When W substituting for Mo in TiMoCoAl (F-43m) (1 in 8) is calculated with PET-OMat-S (machine-learned potential), the energy of substitution is 0.19 eV.
We ran DFT (LDA) on sulfur on the selenium site (site 1 of 2) in Nb2MoSe2Te4 (No. 156) (sublattice concentration 1/8) (remark: doubtful: it includes the strain energy of another functional's geometry) and found that its energy of substitution is -0.30 eV.
When silver on the aluminum site (11-fold site) in Cu2Al3 (No. 164) (sublattice concentration 1/18) is calculated with hybrid DFT (HSE06) (remark: doubtful), the energy of substitution is -0.27 eV.
We ran DFT-PBEsol on mercury on the gallium site in ordered Ga0.25Al0.75P0.25As0.75 (No. 25) (sublattice concentration 1/4) (remark: doubtful) and found that its energy of substitution is 1.57 eV.
When silicon on the carbon site in Hf2CN (No. 160) (sublattice concentration 1/7) is calculated with r2SCAN+D3(BJ)-ATM, the energy of substitution is 2.27 eV.
We ran DFT-PBEsol on gallium on the silicon site in KEuSiS4 (No. 11) (sublattice concentration 1/4) and found that its energy of substitution is 0.92 eV.
We ran OFR2 on Zr substituting for Ir in IrO2 (P42/mnm) (1 in 8) (remark: doubtful: it includes the strain energy of another functional's geometry) and found that its energy of substitution is -6.77 eV.
When manganese on the ruthenium site in B20 RuGe (No. 198) (sublattice concentration 1/16) is calculated with DFT (r2SCAN), the energy of substitution is 0.09 eV.
When nitrogen on the oxygen site (site 1 of 3) in Sr4Fe4O11 (No. 65) (sublattice concentration 1/22) is calculated with DFT (r2SCAN) (remark: not the ground state), the energy of substitution is 3.79 eV.
When Zn substituting for Mo in Mo3Ir (Pm-3n) (1 in 24) is calculated with DFT-PBEsol, the energy of substitution is 0.45 eV.
We ran optB86b-vdW on bismuth on the tin site in SnWO5 (No. 5) (sublattice concentration 1/4) (remark: doubtful: it includes the strain energy of another functional's geometry) and found that its energy of substitution is 2.61 eV.
When lead on the niobium site in δ′-NbN (sublattice concentration 1/18) is calculated with hybrid DFT (HSE06) (remark: doubtful: it includes the strain energy of another functional's geometry), the energy of substitution is 7.20 eV.
We ran DFT-PBEsol on hafnium on the vanadium site in V2MoSi (No. 131) (sublattice concentration 1/16) and found that its energy of substitution is 0.95 eV.
We ran hybrid DFT (HSE06) on molybdenum on the antimony site in YCd2SbO6 (No. 146) (sublattice concentration 1/4) (remark: doubtful: it includes the strain energy of another functional's geometry) and found that its energy of substitution is -0.74 eV.
We ran DFT (r2SCAN) on chlorine on the selenium site (site 2 of 2) in ordered PbS0.5Se0.5 (No. 47) (sublattice concentration 1/6) and found that its energy of substitution is -0.12 eV.
When magnesium on the manganese site (site 1 of 2) in BiInMn2O6 (No. 146) (sublattice concentration 1/8) is calculated with r2SCAN+rVV10 (remark: doubtful: it includes the strain energy of another functional's geometry), the energy of substitution is -1.52 eV.